Calculated properties

We ran r2SCAN with spin–orbit coupling on orthorhombic Pd2As (Cmc21) (at the r2SCAN equilibrium geometry, lattice constants ordered a < c < b) and found that its mean Fermi velocity v_F is 4.41 ×10⁵ m/s.
When monoclinic Rb3Cu8S6 (C2/m) (r²SCAN geometry, b < c < a setting) is calculated with r2SCAN with spin–orbit coupling, the mean Fermi velocity v_F is 2.14 ×10⁵ m/s.
When hexagonal BaCdGe (P63/mmc) (cell and coordinates from the r²SCAN meta-GGA) is calculated with PBEsol, the mean Fermi velocity v_F is 4.10 ×10⁵ m/s.
We ran HSE06 on orthorhombic La3Pd4Ge4 (Immm) (r2SCAN-relaxed structure, a < b < c) and found that its mean Fermi velocity v_F is 5.15 ×10⁵ m/s.
We ran r2SCAN with spin–orbit coupling on cubic Li3Pb (Fm-3m) (cell and coordinates from the r²SCAN meta-GGA) and found that its mean Fermi velocity v_F is 7.60 ×10⁵ m/s.
When Pt3Al (I4/mcm) (r2SCAN structure) is calculated with HSE06 (remark: the lattice has imaginary phonons at 295 K in one or more functionals), the mean Fermi velocity v_F is 6.04 ×10⁵ m/s.
When B2 YIn (cell and coordinates from the r²SCAN meta-GGA) is calculated with r2SCAN with spin–orbit coupling, the mean Fermi velocity v_F is 6.45 ×10⁵ m/s.
We ran r2SCAN on rhombohedral MgZr2 (R-3m) (cell and coordinates from the r²SCAN meta-GGA) and found that its mean Fermi velocity v_F is 5.01 ×10⁵ m/s.
When CsCl-type LiPd (cell and coordinates from the r²SCAN meta-GGA) is calculated with PBEsol, the mean Fermi velocity v_F is 9.47 ×10⁵ m/s.
When orthorhombic LaRhIn2 (Cmcm) (at the r2SCAN equilibrium geometry, lattice constants ordered a < c < b) is calculated with LAK, the mean Fermi velocity v_F is 5.80 ×10⁵ m/s.
We ran HSE06 on Y3Ir (Pnma) (r2SCAN structure, axes c < a < b) and found that its mean Fermi velocity v_F is 2.39 ×10⁵ m/s.
When cubic BaPt4Ge12 (Im-3) (cell and coordinates from the r²SCAN meta-GGA) is calculated with LAK, the mean Fermi velocity v_F is 4.51 ×10⁵ m/s.
When Ru3Al2B2 (Cmmm) (r2SCAN structure, axes c < a < b) is calculated with PBEsol, the mean Fermi velocity v_F is 4.53 ×10⁵ m/s.
We ran PBEsol on cubic Li2PdGa (F-43m) (cell and coordinates from the r²SCAN meta-GGA) and found that its mean Fermi velocity v_F is 9.22 ×10⁵ m/s.
When orthorhombic Sc3Cu4Ge4 (Immm) (r2SCAN-relaxed structure, a < b < c) is calculated with r2SCAN with spin–orbit coupling, the mean Fermi velocity v_F is 5.92 ×10⁵ m/s.
When tetragonal YPd5Al2 (I4/mmm) (cell and coordinates from the r²SCAN meta-GGA) is calculated with LAK, the mean Fermi velocity v_F is 7.07 ×10⁵ m/s.
When cubic Li2PdIn (F-43m) (cell and coordinates from the r²SCAN meta-GGA) is calculated with HSE06, the mean Fermi velocity v_F is 11.1 ×10⁵ m/s.
We ran r2SCAN on tetragonal Nb2OsB2 (P4/mnc) (cell and coordinates from the r²SCAN meta-GGA) and found that its mean Fermi velocity v_F is 3.24 ×10⁵ m/s.
We ran HSE06 on perovskite-type ScRh3B (cell and coordinates from the r²SCAN meta-GGA) and found that its mean Fermi velocity v_F is 3.93 ×10⁵ m/s.
When L11 PtCu (R-3m) (cell and coordinates from the r²SCAN meta-GGA) is calculated with r2SCAN with spin–orbit coupling, the mean Fermi velocity v_F is 7.77 ×10⁵ m/s.
We ran r2SCAN with spin–orbit coupling on tetragonal Ta3B2 (P4/mbm) (cell and coordinates from the r²SCAN meta-GGA) and found that its mean Fermi velocity v_F is 6.62 ×10⁵ m/s.
We ran LAK on ZrAl3-type Pd3Tl (I4/mmm) (r2SCAN structure) and found that its mean Fermi velocity v_F is 6.08 ×10⁵ m/s.
When D024 ZrPt3 (cell and coordinates from the r²SCAN meta-GGA) is calculated with PBEsol, the mean Fermi velocity v_F is 5.51 ×10⁵ m/s.
We ran r2SCAN with spin–orbit coupling on Sc3OsC4 (C2/m) (r2SCAN structure, axes b < c < a) and found that its mean Fermi velocity v_F is 4.43 ×10⁵ m/s.
When monoclinic Sc2RuSi2 (C2/m) (r²SCAN geometry, b < c < a setting) is calculated with r2SCAN with spin–orbit coupling, the mean Fermi velocity v_F is 2.47 ×10⁵ m/s.
When monoclinic Mo2As3 (C2/m) (r²SCAN geometry, b < c < a setting) is calculated with r2SCAN, the mean Fermi velocity v_F is 3.12 ×10⁵ m/s.
When orthorhombic TiIrGe (Pnma) (after r2SCAN structural relaxation, unit cell with b < a < c) is calculated with r2SCAN, the mean Fermi velocity v_F is 2.38 ×10⁵ m/s.
When cubic La4As3 (I-43d) (cell and coordinates from the r²SCAN meta-GGA) is calculated with PBEsol (remark: without dispersion, so weakly bound layers or chains may lie too far apart), the mean Fermi velocity v_F is 2.17 ×10⁵ m/s.
When PdP3 (Im-3) (r2SCAN structure) is calculated with LAK, the mean Fermi velocity v_F is 3.09 ×10⁵ m/s.
We ran LAK on MnP-type rhodium silicide (after r2SCAN structural relaxation, unit cell with b < a < c) and found that its mean Fermi velocity v_F is 3.73 ×10⁵ m/s.
When tetragonal La2MgNi2 (P4/mbm) (cell and coordinates from the r²SCAN meta-GGA) is calculated with LAK, the mean Fermi velocity v_F is 3.87 ×10⁵ m/s.
When Lu5Ge3 (P63/mcm) (r2SCAN structure) is calculated with HSE06, the mean Fermi velocity v_F is 3.64 ×10⁵ m/s.